According to DFT (PBEsol), the (-301) twin boundary in β-Ga2O3 (remark: from thin grains and few k-points, so it can be tenths of an eV off) has a highest occupied level vs. bulk VBM of 0.16 eV and a lowest empty level relative to the bulk CBM of -0.27 eV.

At the r2SCAN meta-GGA level, the Σ33 (225)[1-10] symmetric tilt grain boundary in diamond-cubic Si (remark: from thin grains and few k-points, so it can be tenths of an eV off) shows a highest occupied level vs. bulk VBM of -0.08 eV and a lowest empty level relative to the bulk CBM of 0.06 eV.

At the r2SCAN meta-GGA level, the Σ3 (110) twist grain boundary in diamond-cubic C (remark: from thin grains and few k-points, so it can be tenths of an eV off) shows a highest occupied level vs. bulk VBM of -0.12 eV and a lowest empty level relative to the bulk CBM of -0.13 eV.

According to DFT (PBEsol), the Σ29 (423)[11-2] symmetric tilt grain boundary in rock-salt MgO (remark: from thin grains and few k-points, so it can be tenths of an eV off) has a highest occupied level vs. bulk VBM of 0.32 eV and a lowest empty level relative to the bulk CBM of -1.06 eV.

According to r2SCAN meta-GGA, the Σ17 (410)[001] symmetric tilt grain boundary in diamond-cubic Ge (remark: from thin grains and few k-points, so it can be tenths of an eV off) has a highest occupied level vs. bulk VBM of -0.28 eV and a lowest empty level relative to the bulk CBM of -0.08 eV.

According to DFT (PBEsol), the (411) twin boundary in rutile TiO2 (remark: from thin grains and few k-points, so it can be tenths of an eV off; the two grains' band edges are offset, which narrows the gap; may depend on the cell's size; a lower structure may exist; the boundary is a wide layer) has a highest occupied level vs. bulk VBM of -0.23 eV and a lowest empty level relative to the bulk CBM of 0.14 eV.

According to DFT (PBEsol), the (411) twin boundary in rutile SnO2 (remark: from thin grains and few k-points, so it can be tenths of an eV off; the two grains' band edges are offset, which narrows the gap; a lower structure may exist) has a highest occupied level vs. bulk VBM of 0.38 eV and a lowest empty level relative to the bulk CBM of -0.03 eV.

At the DFT (PBEsol) level, the Σ3 (10-10) twin boundary in corundum Al2O3 (remark: from thin grains and few k-points, so it can be tenths of an eV off) shows a highest occupied level vs. bulk VBM of 0.54 eV and a lowest empty level relative to the bulk CBM of 0.00 eV.

According to r2SCAN meta-GGA, the (110) twin boundary in monoclinic HfO2 (remark: from thin grains and few k-points, so it can be tenths of an eV off; a lower structure may exist) has a highest occupied level vs. bulk VBM of 0.05 eV and a lowest empty level relative to the bulk CBM of 0.24 eV.